HSE06 predicts that As on Si's site next to F on O's site in alpha-quartz SiO2 (space group P3221) (charge +1, spin 1/2, about C1 symmetry, nucleus: O with 1 Si at 1.66 Å and 1 As at 1.69 Å, 1.69 Å from the atom with the most spin) (remark: this charge is never the stable one) has a principal ¹⁷O hyperfine value (smallest in size) of -18.9 MHz, a principal ¹⁷O hyperfine value (middle in size) of -19.6 MHz, a principal ¹⁷O hyperfine value (largest in size) of -97.7 MHz and a core-polarization part of the isotropic ¹⁷O hyperfine coupling of 20.3 MHz.

HSE06 predicts that Fe on Hf's site in monoclinic HfO2 (space group P21/c) (charge +1, spin 5/2, about C1 symmetry, nucleus: O with 1 Fe at 1.87 Å and 2 Hf at 2.09 to 2.10 Å, 1.87 Å from the atom with the most spin) has a principal ¹⁷O hyperfine value (smallest in size) of -3.71 MHz, a principal ¹⁷O hyperfine value (middle in size) of 4.98 MHz, a principal ¹⁷O hyperfine value (largest in size) of -10.4 MHz and a core-polarization part of the isotropic ¹⁷O hyperfine coupling of -0.72 MHz.